monoclinic HfO2 (space group P21/c), Mg on Hf's site next to Nb on Hf's site, in its lowest form at each charge by r²SCAN (remark: not checked against measurements) => relaxation volume ΔV$_{rel}$ of the -1 charge state, Fermi energy at the valence band edge -2.8 Å^3, defect relaxation volume in charge state -1 at E$_F$ = E$_{CBM}$ -3.7 Å^3, dΔE_f/dε for (001) in-plane biaxial strain (positive in tension), q = -1, ε$_F$ = 0 at the VBM 43 meV/%, strain sensitivity of the charged-state formation energy at the VBM, q = -1, uniaxial tensile stress along [100], signed per unit tensile strain -24 meV/%
4H-carborundum (space group #186), nearest-neighbor Sc$_{Si}$–C$_{i}$ pair, ground-state structure at each charge state q by r²SCAN (remark: not checked against measurements) => defect relaxation volume for q = 0 19.7 Å^3, dE_f/dε for biaxial strain in the (001) plane, tension positive, q = 0 -720 meV/%, lowest slope of formation energy vs. tensile strain among defect orientations, uniaxial stress along [100], charge 0 -336 meV/%, strain sensitivity of the defect formation energy under [100] uniaxial tensile stress, signed maximum over orientations (q = 0) -192 meV/%
monoclinic zirconium(IV) oxide (space group #14), nearest-neighbor Ga$_{Zr}$–Ga$_{Zr}$ pair, ground-state structure at each charge state q by DD-r²SCAN (remark: not checked against measurements) => relaxation volume ΔV$_{rel}$ of the -2 charge state, Fermi energy at the valence band edge 0.4 Å^3, defect relaxation volume in charge state -2 at E$_F$ = E$_{CBM}$ -0.2 Å^3, dΔE_f/dε for (001) in-plane biaxial strain (positive in tension), q = -2, ε$_F$ = 0 at the VBM 165 meV/%, strain sensitivity of the charged-state formation energy at the VBM, q = -2, uniaxial tensile stress along [100], signed per unit tensile strain -62 meV/%